Calculated properties

PET-OMat-S (machine-learned potential) predicts that NiTaF6 [Fm-3m] (remark: without LO-TO splitting) has a highest zone-center phonon frequency of 683 cm-1.
GGA-PBEsol gives ScIn3Te6 [R3] (remark: without LO-TO splitting) a highest zone-center phonon frequency of 206 cm-1.
HISS gives NbW2C2N [Amm2] (remark: without LO-TO splitting) a highest zone-center phonon frequency of 691 cm-1.
optB88-vdW predicts that PdGe [P213] (under an applied pressure of 15 GPa) (remark: without LO-TO splitting) has a highest zone-center phonon frequency of 210 cm-1.
MACE-MPA-0 (machine-learned potential) predicts that Cu2TiAs2 [P-3m1] (remark: without LO-TO splitting) has a highest zone-center phonon frequency of 208 cm-1.
HISS gives AlPt [P4/mmm] (remark: without LO-TO splitting) a highest zone-center phonon frequency of 224 cm-1.
GGA-PBEsol gives BaAg2SiS4 [I222] (remark: without LO-TO splitting) a highest zone-center phonon frequency of 507 cm-1.
LDA predicts that TlPF6 [R-3m] (remark: without LO-TO splitting) has a highest zone-center phonon frequency of 795 cm-1.
GGA-PBEsol predicts that Cd3Hg3Se2Te4 [Cm] (+2.4% [010] uniaxial strain) (remark: without LO-TO splitting) has a highest zone-center phonon frequency of 174 cm-1.
GGA-PBEsol gives Ga2SeI4 [I4/mmm] (remark: without LO-TO splitting) a highest zone-center phonon frequency of 155 cm-1.
GGA-PBEsol predicts that WAs2 [P6422] (remark: without LO-TO splitting) has a highest zone-center phonon frequency of 242 cm-1.
r²SCAN gives Pb2TiNbO6 [P4/mmm] (remark: without LO-TO splitting) a highest zone-center phonon frequency of 617 cm-1.